| Formula | Space group | Case | Functional | Remark | Result |
|---|---|---|---|---|---|
| solid-phase Sn(NO3)4 | - | molecular crystal in the P21/c structure, primitive cell of 4 formula units | PBE0-D4//rev-vdW-DF2 | the same calculation in rev-vdW-DF2 missed its lab check on differences between like compounds; melting and decomposition are ignored | vapour pressure at -25 °C expressed as log₁₀(p/Pa) 0.4; vapour pressure at 25 °C expressed as log₁₀(p/Pa) 3.0; vapour pressure at 75 °C expressed as log₁₀(p/Pa) 4.8; T_sub at a vapor pressure of 1 Torr 279 K |
| antipolar orthorhombic (Pbca) HfO2 doped with 3.12 cat.% Sn | - | fully relaxed, single Hf31SnO64 SQS | HSE06 on r2SCAN+rVV10 geometries | not checked against measurements | calculated E_g (counting any defect levels) 5.7 eV |
| oxidation of GeF3–SiH3 (SiGe model cluster) at the Ge–Si bond by CH3COOOH(aq) | - | 3 extra explicit H2O, [etchant] = 1 M, multistep oxidation pathway | LC-ωPBE-D3(BJ)/SMD//B3LYP-D4 | this method missed its lab check; the change with temperature is unreliable; ωB97M-V's barriers for Ge and SiGe are far above those from measured etch rates | log10 of the reaction rate per bond in 1/s from the Eyring equation at 80 °C with 1 M etchant -0.1 |
| a-SiO2 slab with 4.1 surface OH per nm² | - | reaction O-H* + SiMe2(NMe2)2 → O-SiMe2(NMe2)* + HNMe2 (SiMe2(NMe2)2 = bis(dimethylamino)dimethylsilane), surface cell area 1.45 nm², p = 10 Pa | transition-state theory on r2SCAN+rVV10 | this method missed its lab check on sticking probabilities; one patch of a glass that a learned potential made; the slab has a lower form | k_B T² d ln k/dT for the reaction from the adsorbed state at 250 °C 0.60 eV; log10 of the frequency factor for reaction of the adsorbed molecule in s⁻¹ at 250 °C 11.3; log10[k(250 °C)/s⁻¹] for the adsorbed precursor state reacting 5.5; log10 k_r (reverse reaction, k_r in s⁻¹) at 250 °C 1.1; log10 of the reaction probability per impingement at T = 250 °C -2.9 |
| (0001)-oriented LaF3 surface | - | top La atom (originally bonded to 9 F) carrying 2 NMe2 (the surface has 2 F fewer), A = 1.33 nm² per surface cell | r2SCAN+rVV10 | a state may be metastable | Bader charge q of the lanthanum atom 2.32 e; total Bader charge on the ligands -1.31 e; Δz(La), outward positive 0.17 Å; minimum bond length of the La atom to the surface 2.45 Å; number of remaining La–surface bonds 8 |
| S at the Σ5 (310)[001] symmetric tilt grain boundary in bcc Mo | - | one solute atom per 0.78 nm² | r2SCAN | this method missed its lab check | ΔE_seg for the most stable segregation site, bulk Mo substitutional reference (negative = attractive) -2.25 eV |
| polar Pca2₁ phase of ZrO2 with 6.25 cat.% Ti | - | film orientation (111), -2% biaxial strain, Zr30Ti2O64 simulation cell, one quasi-random structure | r2SCAN+rVV10 | - | effective CN of Ti 6.2; average bond distance of Ti to its bonded neighbors 2.017 Å; effective CN of Zr 6.8; average bond distance of Zr to its bonded neighbors 2.130 Å; effective CN of O 3.4; average bond distance of O to its bonded neighbors 2.120 Å |
| solid Mg(C2H12B2N)2(thf) (C2H12B2N has SMILES [BH3-][N+]([BH3-])(C)C) | - | molecular crystal, space group Cc, 2 formula units per primitive cell | PBE0-D4//rev-vdW-DF2 | the same calculation in rev-vdW-DF2 missed its lab check on differences between like compounds | electronic sublimation energy (no vibrational corrections) 103.5 kJ mol⁻¹; ΔH_subl at 298 K (est., static energy less 2RT) 98.6 kJ mol⁻¹; dispersion component (D4) of the static energy of sublimation 98.3 kJ mol⁻¹ |
| HF2⁻-mediated Si–O bond scission in the SiO2 model cluster Si(OH)F2-OSiH3 in water | - | with 2 extra explicit water molecules and 1 M etchant, via an associative route other than the lowest route identified | LC-ωPBE-D3(BJ)/SMD//B3LYP-D4 | this method missed its lab check | free energy of activation ΔG_act (25 °C, max. rise from reactants or any prior minimum) 40.4 kJ mol⁻¹ |
| gaseous Si(GeH3)(OMe)3 | - | - | PBE0-D3(BJ) | - | magnitude of the dipole moment 1.54 D; orbital energy of the HOMO -7.64 eV; calculated HOMO-LUMO energy gap 7.38 eV; ZPVE 399.4 kJ mol⁻¹; S°(298 K) 497 J/(mol K); calculated harmonic wavenumber of the strongest IR absorption band 1139 cm^-1 |
| polar Pca2₁ phase of ZrO2 with 6.25 cat.% Ge | - | (001) film with ε_xx = ε_yy = 0% in the film plane, one quasirandom Zr30Ge2O64 supercell, monodomain, index 1 for the long axis, index 3 for the polarization direction relative to fluorite | r2SCAN | not checked against measurements | elastic modulus C11 282 GPa; elastic modulus C22 371 GPa; elastic modulus C33 380 GPa; elastic modulus C23 131 GPa; elastic modulus C13 86 GPa; elastic modulus C12 110 GPa |
| palladium monosilicide (PdSi) | Pnma, orthorhombic | randomly distributed Si vacancies, 6.2 defects per 100 lattice sites, i.e. 12% of the Si sublattice | PBEsol | a cell changed shape, which a film might not allow | density 7.79 g/cm³; relative volume difference from the pristine crystal with the same number of sites (uncertain by 0.5 percentage points or more) -3.9 % |
| gas-phase dissociation AsHMe2 → AsHMe + CH3 | - | - | r2SCAN-D4//ωB97X-D3(BJ) | not checked against measurements | 0 K bond dissociation energy 2.48 eV |
| monoclinic hafnium dioxide | - | W at the Hf position, charge -2, spin 1, about C1 symmetry, nucleus: Hf with 7 O at 2.01 to 2.27 Å, 3.19 Å from the atom with the most spin | r2SCAN on HSE06 geometries | this charge is never the stable one | integrated spin magnetization in the atom's Voronoi volume 0.003 electrons |
| alpha-beryllia | - | Ta at the Be position | r2SCAN | - | Q_Bader(Ta), q = +3 2.93 e; Q_Bader(Ta), q = +2 2.49 e; Q_Bader(Ta), q = +1 1.99 e; Q_Bader(Ta), q = -1 0.81 e; Q_Bader(Ta), q = -3 -0.67 e; Q_Bader(Ta), q = -4 -1.35 e |
| gallium(III) arsenide (GaAs) | F-43m, cubic | C replacing As at the coherent twin interface with (111) twin plane, rotational twin, -1 charge state, energy zero at its bulk site on the lower-energy side of the polar interface | PBEsol on rescaled r2SCAN geometries (VASP) | not checked against measurements; uncertain by about 0.005 eV from the potential step across the fault | segregation energy in a hexagonally stacked layer 1.2 Å from the fault centre towards the cation face 0.039 eV; site energy E_site in cubic (ABC) stacking at a distance of 2.1 Å from the central plane of the fault in the anion-face direction 0.017 eV; relative energy of the site with local cubic stacking 4.5 Å from the fault midplane on the cation-face side 0.002 eV |
| CsCl-type RhHf | - | r2SCAN-relaxed structure | PBEsol | the lattice has imaginary phonons at 295 K in one or more functionals | resistivity–mean free path product, constant-λ approximation 6.16 ×10⁻¹⁶ Ω m² |
| interstitial O at the Σ3 (112)[1-10] symmetric tilt grain boundary in fluorite CoSi2 | - | 1 solute atom per 1.04 nm² | RPBE | not checked against measurements | lowest segregation energy relative to an interstitial site in bulk CoSi2 (negative = favored) -1.29 eV |
| gaseous Si(iBu)F3 | - | name: trifluoro(isobutyl)silane | ωB97M-V//ωB97X-D3(BJ) | - | E(cation, optimized) − E(cation, neutral geometry) -0.98 eV |
| TiN(001)/a-SiO2/TiN(001) stack with 1.7 additional O atoms per nm² | - | at interface 1 | PBEsol | one small model of the interface; the same calculation in HSE06 failed its lab check on electron barriers | hole barrier height from the Fermi level to the oxide VBM 3.44 eV |
| gas-phase reaction InH2(NEt2) → InH + HNEt2 | - | - | ωB97M-V//PBE0-D3(BJ) | not checked against measurements | ΔH‡ (298 K), one step 201.9 kJ mol⁻¹; Gibbs activation energy of the one-step reaction at 298 K and 1 bar 202 kJ mol⁻¹; Gibbs activation energy of the one-step reaction at 500 K and 1 bar 203 kJ mol⁻¹; Gibbs activation energy of the one-step reaction at 700 K and 1 bar 204 kJ mol⁻¹ |
| exit-channel complex of the gas-phase ReCl5 + AlH3 → ReHCl4 + AlH2Cl ligand exchange | - | triplet multiplicity | ωB97X-D3(BJ) | - | Al-Cl bond distance (bond that forms during the reaction) 2.09 Å; Al-Cl Mayer bond order (bond formed by the reaction) 1.20 |
| amorphous multicomponent oxide with In, Ga and Zn cations in a mole ratio of 4:2:3 | - | In atom (with a share of the trapped electrons; neighbours O at 2.05, 2.18, 2.25, 2.29 and 2.35 Å; nearest metal In at 2.99 Å; 1.94 Å from the defect) at an O vacancy (charge 0; the missing O was bonded to 3 In and 1 Zn; nearest metals In at 1.9 Å, In at 2.2 Å, Zn at 2.3 Å, In at 2.3 Å and Zn at 3.2 Å) | r2SCAN | such values missed their lab check, which had only other elements; a learned potential made the glass; it may ionize in a larger cell | indium-115 quadrupolar coupling C_Q -221 MHz; η (EFG) 0.65 |
| α-Al2O3 | R-3c | Ba on Al's site, with the pure elements as reservoirs | HSE06 | a lower state may be missing; not checked against measurements | formation energy for E_F in the middle of the band gap 7.33 eV; defect charge state q (E_F at midgap) -1 e; formation energy E_f of the defect with charge +2 for a Fermi level at the top of the valence band 7.56 eV; formation energy E_f of the defect with charge +1 for a Fermi level at the top of the valence band 8.39 eV; formation energy E_f of the defect with charge 0 for a Fermi level at the top of the valence band 9.65 eV; formation energy E_f of the defect with charge -1 for a Fermi level at the top of the valence band 11.39 eV |